We ran LAK on r²SCAN geometries on a Zn atom (bonded to 4 O; 3.95 Å from the defect) at an O vacancy (charge +2; the missing O was bonded to 1 Ga and 3 Zn; nearest metals Ga at 2.3 Å, Zn at 2.6 Å, Zn at 3.1 Å, Zn at 3.5 Å and Ga at 3.6 Å) in a-InGaZnO$_4$ at a low density of 5.53 g/cm³ (remark: such values missed their lab check; a learned potential made the glass) and found that its ⁶⁷Zn quadrupolar coupling constant C_Q is 23.1 MHz. We ran HSE06 (relaxed in HSE06) on substitutional F at the O site in a-InGaZnO with In:Ga:Zn = 2:3:1 (4-fold O site, pre-defect distances 1.87/2.04 Å to Ga and 2.26/2.41 Å to In) (remark: a learned potential made the glass; not checked against measurements; one site in one model; may include the glass's own relaxation) and found that its E$_{CBM}$ - E(+1/-1) is -0.82 eV. When the etch step (*Si)3Si• + CH2F2(g) → (*Si)3SiF + CH2F(g) (the dangling bond taking F from CH2F2) on Si(111), with one H on each top Si atom (1.15 nm² cell) is calculated with r²SCAN+rVV10, the dipole change Δμ per cell along the outward surface normal (TS minus starting surface) is 0.34 e Å, the charge q on the reacting Si at the TS geometry by Hirshfeld partitioning is 0.07 e, the charge q on the reacting C at the TS geometry by Hirshfeld partitioning is 0.12 e, the charge q on the reacting F at the TS geometry by Hirshfeld partitioning is -0.14 e and the shift in the out-of-plane dipole per cell relative to the pre-step surface (positive toward vacuum, after reaction and loss of any volatile product) is -0.13 e Å. When the reaction La-O + NH3 → La-NH2 + H-O of one molecule with one La-O bond in LaAlO$_3$ in the amorphous state (a single bond of length 2.79 Å selected for low TS energy, target La bound to 6 O, departing O bound to 4 La at 87°, 127° and 130° from the bond) is calculated with PBE0-D3(BJ) on r²SCAN+rVV10 geometries (remark: barely checked against measurements; a learned potential made the glass; other bonds change too; probably about 0.2 eV too low, to judge by coupled cluster on molecules; the search is unsure in glasses with a metal; the attacked bond doesn't fully break), the relative TS energy ΔE$_{TS}$ (w.r.t. the gas-phase reactant and guest-free glass) is -0.56 eV and the activation energy relative to the molecule's lowest-energy state next to the bond is 0.45 eV.